[r2SCAN meta-GGA] Cs3K2AuSb2 (R-3m, no. 166), (0001) in-plane biaxial strain of +2.4%, no out-of-plane cell relaxation: energy relative to the unstrained structure = 5.884 meV/atom, mean in-plane stress σ_∥ (positive = tensile) = 0.893 GPa